{"compound": "Hf2VTiN4", "space_group": "Cmmm", "method": "DFT (PBEsol)", "ρ_calc [g/cm^3]": 10.20, "nearest-neighbor distance averaged over all atoms [Å]": 2.177, "cell parameter a [Å]": 6.171, "unit-cell edge length b [Å]": 8.719, "cell length c [Å]": 3.097, "mean bond length between the V site and its 6 nearest neighbours [Å]": 2.192}
{"compound": "NaLaAg10", "space_group": "P6/mmm, No. 191", "method": "DFT (PBEsol)", "ρ_calc [g/cm^3]": 8.531, "nearest-neighbor distance averaged over all atoms [Å]": 2.839, "cell parameter a [Å]": 5.511, "cell length c [Å]": 9.182, "average distance from the Ag site to its first coordination shell [Å]": 2.780}
{"compound": "Ga3Li", "space_group": "Pm-3m, No. 221", "method": "DFT (PBE)", "ρ_calc [g/cm^3]": 5.291, "nearest-neighbor distance averaged over all atoms [Å]": 2.884, "cell parameter a [Å]": 4.078, "mean bond length between the Li site and its 12 nearest neighbours [Å]": 2.884}
{"compound": "SnGe3O4", "space_group": "Cmmm, No. 65", "method": "DFT (PBE)", "ρ_calc [g/cm^3]": 5.800, "nearest-neighbor distance averaged over all atoms [Å]": 2.399, "cell parameter a [Å]": 6.901, "unit-cell edge length b [Å]": 9.717, "cell length c [Å]": 3.421, "mean bond length between the O site and its 6 nearest neighbours [Å]": 2.430}
{"compound": "Na2PtI6", "space_group": "Fm-3m, No. 225", "method": "DFT (r2SCAN)", "ρ_calc [g/cm^3]": 4.823, "nearest-neighbor distance averaged over all atoms [Å]": 2.959, "cell parameter a [Å]": 11.13, "mean bond length between the Na site and its 12 nearest neighbours [Å]": 3.938}
{"compound": "α-Rb2Te", "method": "DFT (PBEsol)", "ρ_calc [g/cm^3]": 3.689, "nearest-neighbor distance averaged over all atoms [Å]": 3.596, "cell parameter a [Å]": 8.965, "unit-cell edge length b [Å]": 5.492, "cell length c [Å]": 10.92, "average distance from the Rb site to its first coordination shell [Å]": 4.116, "observed": "Rb2Te (phase not stated): density = 3.62 g/cm³ (pycnometric)"}
{"compound": "Sb2GaN3", "space_group": "Cm, No. 8", "method": "DFT (PBEsol)", "ρ_calc [g/cm^3]": 6.040, "nearest-neighbor distance averaged over all atoms [Å]": 1.988, "cell parameter a [Å]": 15.21, "unit-cell edge length b [Å]": 3.263, "cell length c [Å]": 8.476, "conventional unit-cell parameter β [deg]": 111.8}
{"compound": "Sr2NbTiO6", "space_group": "P4/mmm, No. 123", "method": "DFT (PBE)", "ρ_calc [g/cm^3]": 5.322, "nearest-neighbor distance averaged over all atoms [Å]": 2.149, "cell parameter a [Å]": 4.007, "cell length c [Å]": 8.007, "mean bond length between the Nb site and its 6 nearest neighbours [Å]": 2.006}